DFT results

r²SCAN predicts that the (101) surface of Mg2CdTe3 in Cc has a surface energy of 0.35 J/m².
r²SCAN gives K4Ba4Pt15 in #160 a density of 12.34 g/cm³, an energy above competing phases of 38 meV/atom, a cohesive energy of 4.80 eV/atom and a states at Fermi level of 0.37 per eV per atom.
r2SCAN+rVV10 predicts that Hf2GaAs3 in #115 has a volume of 18.3 Å³ per atom.
r²SCAN gives Pb2BeSi2O7 in #113 a shear modulus of 50 GPa and a Young's modulus of 128 GPa.
r2SCAN+rVV10 gives Ca5V3O13 in #1 a shear modulus of 31 GPa and a Young's modulus of 83 GPa.
r2SCAN+rVV10 predicts that the (331) cubic zinc telluride surface (remark: may be polar) has a surface energy of 0.60 J/m². When ZnTe (F-43m) is measured, the surface energy is 0.56 J/m² ((110) face, fracture energy, fracture experiments).
HSE gives B6PoO12 in #148 a calculated band gap of 3.57 eV.
r²SCAN predicts that cadmium telluromolybdate in #113 has a formation energy of -1.64 eV per atom.
r2SCAN+rVV10 gives CsHf2Te3Se in #11 a density of 6.36 g/cm³, an energy above competing phases of 17 meV/atom, a cohesive energy of 4.67 eV/atom and a states at Fermi level of 0.36 per eV per atom.
r²SCAN gives InGa2P3 in #9 a formation energy of -0.46 eV per atom.
r²SCAN predicts that Co8Mn7CrS16 in #81 has a net magnetic moment of 0.47 μB per atom.
r²SCAN gives double perovskite Sr2DySbO6 a bulk modulus of 147 GPa.
HSE06+D3 predicts that alpha-beryllium dichloride in #72 has a net magnetic moment of 0.00 μB per atom.
HSE predicts that Mg8TcSn7Sb16 in #81 has a calculated band gap of 0.77 eV.
r2SCAN+D4 gives Pt3Bi4 in #166 a net magnetic moment of 0.00 μB per atom.
r2SCAN+rVV10 gives NaAgSc2O4 in P63/mmc a density-of-states mass of the electrons of 3.72 mₑ, a density-of-states mass of the holes of 15.95 mₑ, an electrons' least distance to the next band, among the states near their edge of 0.00 eV, an electron mass in the lightest direction of 2.64 mₑ, an electron mass in the heaviest direction of 5.49 mₑ and a distance from the electrons' edge to the other spin's of 0.00 eV.
r²SCAN predicts that the (010) BaBiO2Cl surface in #63 has a surface energy of 0.32 J/m².
r²SCAN predicts that the (10-11) Li3Ti3V5Co8Si8 surface in #160 (no spin) (remark: may be polar) has a surface energy of 2.11 J/m².
r²SCAN gives thallous telluride in #194 a bulk modulus of 17 GPa.
r²SCAN gives the (10-11) Sc2InSe surface in #194 a work function of 3.63 eV.
HSE gives SnGe4Si3 in #215 a calculated least direct gap of 0.79 eV, a calculated band gap with spin-orbit coupling of 0.68 eV, a density of 4.45 g/cm³ and an energy above competing phases of 63 meV/atom.
r²SCAN predicts that Y3Tl2C2 in #166 has a volume of 22.1 Å³ per atom.
r²SCAN predicts that the (010) CrB-type yttrium monosilicide surface in #63 has a surface energy of 1.09 J/m².
r²SCAN predicts that Tl9GaTi3O12 in #1 has a density of 7.63 g/cm³, an energy above competing phases of 18 meV/atom and a cohesive energy of 4.60 eV/atom.
r²SCAN predicts that CsAg2AsSe3S in #40 has a density of 4.42 g/cm³, an energy above competing phases of 71 meV/atom and a cohesive energy of 2.87 eV/atom.
GGA-PBEsol predicts that the (110) surface of HfAu in P4/nmm has a work function of 4.47 eV.
r²SCAN gives RbHfZr2TaN5 in #156 a volume of 13.1 Å³ per atom.
r²SCAN predicts that NaSrSiTe3 in #12 has a bulk modulus of 19 GPa.
r²SCAN gives the (101) zirconium diarsenide surface in #58 a work function of 4.99 eV.
the study of doping limits (r2SCAN+rVV10, against HSE06's band edges) gives Sr2AuO3 in #12 a p-type doping limit above the valence-band top of -0.41 eV and a n-type doping limit below the conduction-band bottom of 1.81 eV.
r²SCAN gives Zn5Ga10Ge5As6P14 in #1 a net magnetic moment of 0.00 μB per atom.
r2SCAN+U predicts that MnAuAlO4 in #13 has a bulk modulus of 127 GPa.